First-principles data

| crystal | space group | system | functional | result |
|---|---|---|---|---|
| ZrTi7S8 | P-6m2 | - | PET-MAD-S 1.6 (machine-learned potential) | shear modulus (Hill average) 78.57 GPa; Young's modulus (Hill average) 193.8 GPa; elastic constant C11 193.8 GPa; elastic constant C12 65.42 GPa; elastic constant C13 81.97 GPa; elastic constant C33 257.6 GPa |
| monoclinic RhPd3La4 | Cm | ordered, space group Cc | PET-MAD-S 1.6 (machine-learned potential) | shear modulus (Hill average) 13.95 GPa; Young's modulus (Hill average) 38.74 GPa; highest zone-centre vibration of the computed cell 133.8 cm⁻¹; energy relative to the Cm order -6.812 meV/atom; Poisson's ratio (Hill average) 0.389; longitudinal speed of sound in a polycrystal 3.046 km/s |
| tetragonal Ga2Cu2La | P4/nmm | - | MACE-MPA-0 (machine-learned potential) | shear modulus (Hill average) 29.36 GPa; Young's modulus (Hill average) 77.47 GPa; elastic constant C11 118.1 GPa; elastic constant C12 31.19 GPa; elastic constant C13 62.05 GPa; elastic constant C33 96.95 GPa |
| AgCu2TiSe4 | I-42m | - | SevenNet-l3i5 (machine-learned potential) | shear modulus (Hill average) 12.03 GPa; Young's modulus (Hill average) 33.64 GPa; elastic constant C11 65.85 GPa; elastic constant C12 49.50 GPa; elastic constant C13 49.72 GPa; elastic constant C33 64.52 GPa |
| GaVO4 | Pnc2 | - | PBEsol | shear modulus (Hill average) 67.58 GPa; Young's modulus (Hill average) 181.4 GPa; Poisson's ratio (Hill average) 0.342; longitudinal speed of sound in a polycrystal 7.343 km/s; transverse speed of sound in a polycrystal 3.595 km/s |
| monoclinic BiAg4 | C2/m | - | PET-MAD-S 1.6 (machine-learned potential) | shear modulus (Hill average) 12.81 GPa; Young's modulus (Hill average) 36.56 GPa; Poisson's ratio (Hill average) 0.427; longitudinal speed of sound in a polycrystal 3.070 km/s; transverse speed of sound in a polycrystal 1.096 km/s; elastic Debye temperature 136.7 K |
| tetragonal CaBa4O5 | I4/m | - | rigid-ion Morse (force field) | shear modulus (Hill average) 32.75 GPa; Young's modulus (Hill average) 83.73 GPa; elastic constant C11 131.6 GPa; elastic constant C12 38.29 GPa; elastic constant C13 20.70 GPa; elastic constant C33 143.6 GPa |
| Zn3HgSSe3 | Pm | - | Stillinger-Weber (force field) | shear modulus (Hill average) 28.41 GPa; Young's modulus (Hill average) 75.18 GPa; Poisson's ratio (Hill average) 0.323; longitudinal speed of sound in a polycrystal 4.280 km/s; transverse speed of sound in a polycrystal 2.187 km/s; elastic Debye temperature 255.5 K |